Computed values

We ran r²SCAN+D3(BJ)-ATM on Br<sub>7</sub>RbSc<sub>2</sub> (Cmmm) (remark: without LO-TO splitting) and found that its highest zone-center phonon is 211 cm⁻¹.